## a-InGaZnO4 cooled at a rate of 3 × 10¹² K/s, O atom (bonded to 2 Ga and 1 Zn; 2.84 Å from the defect) at an O vacancy holding one H (charge -1; as H on metal; the missing O was bonded to 1 In, 1 Ga and 2 Zn; nearest metals Ga at 1.7 Å, Zn at 1.9 Å, In at 2.4 Å, Zn at 2.5 Å and Ga at 3.5 Å)
HSE06 on r2SCAN geometries results
remark: such values missed their lab check; a learned potential made the glass; it may ionize in a larger cell; metals trap two of the electrons, and in HSE06 such forms are almost never as stable as charge +1
oxygen-17 quadrupolar coupling C_Q: 4.92 MHz